Computed values

When an O atom (bonded to 3 In; 3.01 Å from the defect) at an O vacancy (charge 0; the missing O was bonded to 2 In and 1 Ga; nearest metals In at 1.7 Å, In at 1.8 Å, Ga at 2.4 Å, In at 3.0 Å and Ga at 3.4 Å) in a-In–Ga–Zn–O with cation ratio In:Ga:Zn = 3:2:1 is calculated with r²SCAN (remark: such values missed their lab check; a learned potential made the glass), the quadrupole coupling C_Q of ¹⁷O is -3.71 MHz and the field-gradient asymmetry η is 0.81.
We ran r²SCAN on an O atom (bonded to 1 Ga and 2 Zn; 3.99 Å from the defect) at interstitial H (charge +1; as a hydroxyl; nearest metals Ga at 2.4 Å, Zn at 2.7 Å, Zn at 2.9 Å, Zn at 2.9 Å and Ga at 3.1 Å) in low-density amorphous structure of InGaZnO4 at 5.24 grams per cubic centimetre (remark: such values missed their lab check; a learned potential made the glass; the sign means little, as η is near 1) and found that its quadrupole coupling C_Q of ¹⁷O is 4.30 MHz and its field-gradient asymmetry η is 0.96.
When an O atom (bonded to 1 Ga and 3 Zn; 2.87 Å from the defect) at interstitial H (charge -1; as a hydroxyl; nearest metals Zn at 2.4 Å, Zn at 2.4 Å, Zn at 2.6 Å, Zn at 2.6 Å and Zn at 2.7 Å) in amorphous gallium zinc oxide with an atomic Ga:Zn ratio of 1:5 is calculated with r²SCAN (remark: such values missed their lab check; a learned potential made the glass; metals trap two of the electrons, and in HSE06 such forms are almost never as stable as charge +1; includes a lasting rearrangement of the glass), the quadrupole coupling C_Q of ¹⁷O is -1.73 MHz and the field-gradient asymmetry η is 0.74.
When an O atom (bonded to 4 Zn at 1.91 to 2.21 Å) in a-In–Ga–Zn–O with cation ratio In:Ga:Zn = 3:1:2 (quenched sample no. 1, free of defects) is calculated with HSE06 on r2SCAN geometries (remark: such values missed their lab check; a learned potential made the glass; the sign means little, as η is near 1), the quadrupole coupling C_Q of ¹⁷O is -2.30 MHz.
When an O atom (bonded to 4 In; 3.20 Å from the defect) at an O vacancy holding one H (charge +1; as H on metal; the missing O was bonded to 3 In and 1 Ga; nearest metals In at 2.1 Å, In at 2.4 Å, In at 2.5 Å, Ga at 3.2 Å and Ga at 3.4 Å) in amorphous indium gallium oxide with an atomic In:Ga ratio of 3:1 is calculated with LAK on r2SCAN geometries (remark: such values missed their lab check; a learned potential made the glass; includes a lasting rearrangement of the glass), the quadrupole coupling C_Q of ¹⁷O is -2.42 MHz.
We ran r²SCAN on an O atom (neighbours Zn at 1.89 Å (which has 5 O), Ga at 1.92 Å (4 O), Zn at 1.97 Å (4 O), In at 2.45 Å (6 O); 3.93 Å from the defect) at an O vacancy (charge +2; the missing O was bonded to 2 In, 1 Ga and 1 Zn; nearest metals In at 2.2 Å, Ga at 2.3 Å, In at 2.3 Å, Zn at 2.9 Å and Zn at 3.4 Å) in a-In–Ga–Zn–O with cation ratio In:Ga:Zn = 2:1:3 (remark: such values missed their lab check; a learned potential made the glass; includes a lasting rearrangement of the glass) and found that its quadrupole coupling C_Q of ¹⁷O is -1.77 MHz and its field-gradient asymmetry η is 0.58.
We ran r²SCAN on an O atom (bonded to 4 In; 4.00 Å from the defect) at interstitial H (charge -1; as H on metal; nearest metals In at 1.8 Å, In at 1.9 Å, Zn at 3.1 Å, In at 3.3 Å and Ga at 3.3 Å) in a-In–Ga–Zn–O with cation ratio In:Ga:Zn = 4:1:1 (remark: such values missed their lab check; a learned potential made the glass; usually not the lowest form at this charge) and found that its quadrupole coupling C_Q of ¹⁷O is -1.93 MHz and its field-gradient asymmetry η is 0.39.
When an O atom (bonded to 3 In at 2.06 to 2.12 Å) in a-In–Ga–Zn–O with cation ratio In:Ga:Zn = 4:2:3 (quenched sample no. 4, free of defects) is calculated with r2SCAN with semicore states (remark: such values missed their lab check; a learned potential made the glass), the quadrupole coupling C_Q of ¹⁷O is 5.23 MHz.
We ran HSE06 on r2SCAN geometries on an O atom (bonded to 2 In and 2 Zn; 2.74 Å from the defect) at an O vacancy (charge +2; the missing O was bonded to 1 In, 1 Ga and 2 Zn; nearest metals Zn at 2.0 Å, Ga at 2.1 Å, In at 2.3 Å, Zn at 2.8 Å and Zn at 3.0 Å) in a-In–Ga–Zn–O with cation ratio In:Ga:Zn = 5:1:6 (remark: such values missed their lab check; a learned potential made the glass) and found that its quadrupole coupling C_Q of ¹⁷O is 3.71 MHz.
When an O atom (bonded to 1 In and 2 Ga at 1.79 to 2.12 Å) in amorphous In-Ga-Zn oxide (In:Ga:Zn = 1:3:2) (defect-free, quenched sample 2) is calculated with r2SCAN with semicore states (remark: such values missed their lab check; a learned potential made the glass), the quadrupole coupling C_Q of ¹⁷O is 5.06 MHz.
When an O atom (bonded to 3 Ga; 2.99 Å from the defect) at an O vacancy (charge 0; the missing O was bonded to 3 Ga; nearest metals Ga at 1.3 Å, Ga at 1.7 Å, Ga at 2.4 Å, Ga at 3.3 Å and Ga at 3.7 Å) in amorphous-phase Ga2O3 is calculated with r²SCAN (remark: such values missed their lab check; a learned potential made the glass), the quadrupole coupling C_Q of ¹⁷O is 4.42 MHz and the field-gradient asymmetry η is 0.70.
When an O atom (bonded to 2 In and 1 Zn; to 2 In and 2 Zn without the defect; 2.80 Å from the defect) at an O vacancy holding one H (charge +1; as H on metal; the missing O was bonded to 3 In and 1 Zn; nearest metals Zn at 1.8 Å, In at 2.2 Å, In at 2.3 Å, In at 2.5 Å and In at 3.6 Å) in amorphous In-Ga-Zn oxide (In:Ga:Zn = 5:1:3) is calculated with HSE06 on r2SCAN geometries (remark: such values missed their lab check; a learned potential made the glass), the quadrupole coupling C_Q of ¹⁷O is 5.24 MHz.
We ran r²SCAN on an O atom (bonded to 1 Ga and 2 Zn; 3.68 Å from the defect) at an O vacancy (charge +2; the missing O was bonded to 2 In and 1 Ga; nearest metals In at 2.2 Å, Ga at 2.5 Å, In at 2.5 Å, Zn at 3.4 Å and In at 3.9 Å) in a-In–Ga–Zn–O with cation ratio In:Ga:Zn = 1:1:2 (remark: such values missed their lab check; a learned potential made the glass; includes a lasting rearrangement of the glass) and found that its quadrupole coupling C_Q of ¹⁷O is 4.69 MHz and its field-gradient asymmetry η is 0.09.
When an O atom (bonded to 2 In and 1 Zn; to 2 In, 1 Ga and 1 Zn without the defect; 3.82 Å from the defect) at interstitial H (charge +1; as a hydroxyl; nearest metals In at 2.5 Å, Ga at 2.7 Å, In at 2.7 Å, In at 2.8 Å and In at 3.1 Å) in amorphous In-Ga-Zn oxide (In:Ga:Zn = 2:1:1) is calculated with LAK on r2SCAN geometries (remark: such values missed their lab check; a learned potential made the glass), the quadrupole coupling C_Q of ¹⁷O is 4.26 MHz.
When an O atom (of a hydroxyl; neighbours Zn at 1.95 Å (which has 3 O), Zn at 1.98 Å (4 O), Zn at 2.26 Å (5 O); H at 0.975 Å; 0.98 Å from the defect) at an O vacancy holding two H (charge +2; as one H on metal and a hydroxyl; the missing O was bonded to 2 Ga and 1 Zn; nearest metals Ga at 1.7 Å, Ga at 2.1 Å, Zn at 2.2 Å, Zn at 3.3 Å and Zn at 3.5 Å) in amorphous gallium zinc oxide with an atomic Ga:Zn ratio of 1:1 is calculated with r²SCAN (remark: such values missed their lab check; a learned potential made the glass), the quadrupole coupling C_Q of ¹⁷O is -5.89 MHz and the field-gradient asymmetry η is 0.72.
We ran r²SCAN on an O atom (bonded to 3 In and 1 Ga; 3.32 Å from the defect) at interstitial H (charge -1; as H on metal; nearest metals In at 1.8 Å, In at 2.7 Å, In at 2.7 Å, In at 3.1 Å and In at 3.1 Å) in a-In–Ga–Zn–O with cation ratio In:Ga:Zn = 10:1:1 (remark: such values missed their lab check; a learned potential made the glass; usually not the lowest form at this charge) and found that its quadrupole coupling C_Q of ¹⁷O is 2.08 MHz and its field-gradient asymmetry η is 0.72.
When an O atom (bonded to 3 In and 1 Ga; 3.01 Å from the defect) at an O vacancy holding two H (charge 0; as two H on metals; the missing O was bonded to 1 In and 2 Ga; nearest metals Ga at 1.9 Å, Ga at 2.0 Å, In at 2.2 Å, In at 3.5 Å and Ga at 3.7 Å) in amorphous indium gallium oxide with an atomic In:Ga ratio of 1:1 is calculated with r²SCAN (remark: such values missed their lab check; a learned potential made the glass; the sign means little, as η is near 1), the quadrupole coupling C_Q of ¹⁷O is -1.83 MHz and the field-gradient asymmetry η is 0.90.
We ran r²SCAN on an O atom (bonded to 4 In at 2.14 to 2.35 Å) in a-In–Ga–Zn–O with cation ratio In:Ga:Zn = 3:1:1 (quenched sample no. 3, free of defects) (remark: such values missed their lab check; a learned potential made the glass; the sign means little, as η is near 1) and found that its quadrupole coupling C_Q of ¹⁷O is -2.81 MHz and its field-gradient asymmetry η is 0.96.
We ran LAK on r2SCAN geometries on an O atom (bonded to 2 Ga and 2 Zn; 2.80 Å from the defect) at an O vacancy holding two H (charge 0; as two H on metals; the missing O was bonded to 1 Ga and 3 Zn; nearest metals Ga at 1.9 Å, Zn at 2.0 Å, Zn at 2.0 Å, Zn at 2.3 Å and Ga at 3.4 Å) in a-In–Ga–Zn–O with cation ratio In:Ga:Zn = 1:3:6 (remark: such values missed their lab check; a learned potential made the glass; the sign means little, as η is near 1) and found that its quadrupole coupling C_Q of ¹⁷O is -2.62 MHz.
When an O atom (neighbours Zn at 1.95 Å (which has 4 O), Zn at 2.07 Å (4 O), Zn at 2.08 Å (4 O), In at 2.11 Å (5 O); 2.44 Å from the defect) at an O vacancy (charge 0; the missing O was bonded to 3 In and 1 Zn; nearest metals In at 2.0 Å, In at 2.0 Å, In at 2.7 Å, Zn at 2.7 Å and Zn at 2.9 Å) in amorphous indium zinc oxide with an atomic In:Zn ratio of 1:3 is calculated with LAK on r2SCAN geometries (remark: such values missed their lab check; a learned potential made the glass; it may ionize in a larger cell), the quadrupole coupling C_Q of ¹⁷O is 2.01 MHz and the field-gradient asymmetry η is 0.13.
When an O atom (bonded to 2 In and 1 Ga; to 2 In, 1 Ga and 1 Zn without the defect; 2.97 Å from the defect) at an O vacancy (charge +2; the missing O was bonded to 2 Ga and 1 Zn; nearest metals Zn at 2.1 Å, Ga at 2.3 Å, Ga at 2.8 Å, Zn at 3.1 Å and In at 3.1 Å) in a-In–Ga–Zn–O with cation ratio In:Ga:Zn = 2:1:2 is calculated with r²SCAN (remark: such values missed their lab check; a learned potential made the glass), the quadrupole coupling C_Q of ¹⁷O is -3.94 MHz and the field-gradient asymmetry η is 0.72.
We ran LAK on r2SCAN geometries on an O atom (bonded to 3 In and 1 Zn; 2.92 Å from the defect) at interstitial H (charge -1; as H on metal; nearest metals Ga at 1.8 Å, In at 1.9 Å, Ga at 2.8 Å, In at 3.1 Å and In at 3.3 Å) in amorphous In-Ga-Zn oxide (In:Ga:Zn = 2:2:1) (remark: such values missed their lab check; a learned potential made the glass; usually not the lowest form at this charge; the sign means little, as η is near 1) and found that its quadrupole coupling C_Q of ¹⁷O is -2.58 MHz.
We ran LAK on r2SCAN geometries on an O atom (bonded to 1 Ga and 2 Zn; 3.25 Å from the defect) at an O vacancy holding one H (charge -1; as H on metal; the missing O was bonded to 1 Ga and 2 Zn; nearest metals Ga at 1.9 Å, Zn at 2.0 Å, Zn at 2.5 Å, Zn at 3.5 Å and Zn at 3.6 Å) in a-In–Ga–Zn–O with cation ratio In:Ga:Zn = 1:1:4 (remark: such values missed their lab check; a learned potential made the glass; metals trap two of the electrons, and in HSE06 such forms are almost never as stable as charge +1; includes a lasting rearrangement of the glass) and found that its quadrupole coupling C_Q of ¹⁷O is 5.04 MHz.
When an O atom (bonded to 3 Ga; 2.82 Å from the defect) at an O vacancy holding one H (charge -1; as H on metal; the missing O was bonded to 2 Ga and 2 Zn; nearest metals Ga at 1.4 Å, Ga at 1.7 Å, Ga at 2.1 Å, Ga at 3.0 Å and Ga at 3.6 Å) in amorphous gallium zinc oxide with an atomic Ga:Zn ratio of 5:1 is calculated with HSE06 on r2SCAN geometries (remark: such values missed their lab check; a learned potential made the glass; metals trap two of the electrons, and in HSE06 such forms are almost never as stable as charge +1), the quadrupole coupling C_Q of ¹⁷O is 6.60 MHz.